Simulation summary

| crystal | system | method | remark | quadrupole coupling eQVzz/h of ¹¹⁵In [MHz] | net spin on the atom (in its Voronoi cell) [electrons] |
|---|---|---|---|---|---|
| bixbyite In2O3 | (Ti_In–Mg_In) defect complex, charge +1, spin 1/2, on the In site with 6 O at a mean 2.18 Å and the In site with 6 O at a mean 2.19 Å, about C1 symmetry, nucleus: In with 6 O at 2.10 to 2.48 Å, 4.6 Å from the atom with the most spin | DD-PBE0 on HSE06 geometries | a lower, rearranged state exists | -136 | 0.001 |